Calculated properties

| Formula | Symmetry | Case | Theory | Remark | Result |
|---|---|---|---|---|---|
| MnH4P2O6 | C2/c | - | r²SCAN+U+rVV10 | - | largest atomic moment 4.29 μB; magnetisation 0.00 T; lead of parallel spins over the best other order -1 meV per magnetic atom |
| GaAuCd6Mg24S32 | P-43m | - | r²SCANh | - | net magnetic moment 0.00 μB per atom |
| HfGeO4 | I41/a | - | GW (G₀W₀@r²SCAN) | - | computed band gap 6.86 eV |
| CoAcC2 | Amm2 | - | DFT-r2SCAN | - | formation energy -0.17 eV per atom |
| lanthanum aluminate | Imma | V_O | r²SCAN, against HSE06's band edges | - | O vacancy's donor level below the conduction-band bottom 1.20 eV; defect's deepest level, from the nearer band edge 1.63 eV |
| Rb4Nb9O16 | Cm | - | DFT-r2SCAN | - | formation energy -2.48 eV per atom |
| antifluorite beryllium carbide (111) | - | - | DFT-r2SCAN | - | surface energy 1.52 J/m² |
| SnAg2Te2S | Cmc2_1 | - | r²SCAN+rVV10 | - | formation energy -0.16 eV per atom |
| BiMg4Se2I | I-4 | (100) surface | DFT-r2SCAN | - | surface energy 0.49 J/m² |
| Na4Cu2Te2S | Cmcm | - | DFT-r2SCAN | - | computed band gap 2.25 eV |
| Nb4Ti2N3I2Cl4 (001) | C2/m | - | r²SCAN+D4 | - | work function 4.00 eV |
| Sr4Sb6O19 | I23 | - | DFT-r2SCAN | - | formation energy -2.15 eV per atom |
| LaYB2O6 | P-1 | (100) surface | DFT-r2SCAN | - | ionization potential 5.66 eV |
| CsNaTeOF6 | Cmc21 | - | DFT-r2SCAN | - | net magnetic moment 0.00 μB per atom |
| Mo2AuN3 (10-11) | P-6m2 | - | DFT-r2SCAN | - | surface energy 2.05 J/m² |
| Pa3AsN4 | Cmcm | - | DFT-r2SCAN | - | bulk modulus 154 GPa |
| Ga24Th10Cs5 | Pmm2 | - | r²SCAN+rVV10 | - | formation energy -0.58 eV per atom |
| SnAgF6 | P-1 | - | r²SCAN+rVV10 | - | net magnetic moment 0.00 μB per atom |
| AlCuSi2As4 (103) | I-4 | - | DFT-r2SCAN | may be polar | surface energy 0.89 J/m² |
| Sn2OsCoNb2 (102) | I-42d | - | DFT-r2SCAN | - | surface energy 1.97 J/m² |
| Pd6Hg2Sb | Cmmm | - | DFT-r2SCAN | - | shear modulus 38 GPa; Young's modulus 104 GPa |
| Gd3H2C3O11 | P3 | - | DFT-HSE06 | the magnetic order is undecided | largest atomic moment 6.90 μB; magnetisation 0.41 T; lead of parallel spins over the best other order 0.0 meV per magnetic atom |
| Nb3Rh11Cu4 | Cmmm | - | DFT-r2SCAN | - | net magnetic moment 0.00 μB per atom |
| Mg6Cu16Si7-type Ni16Zr6Ge7 | - | C_i | DFT-r2SCAN | - | binding energy of one added C atom 1.45 eV; volume that one added C atom takes up 0.7 Å³; change of the cell's net moment with one C atom added 0.00 μB |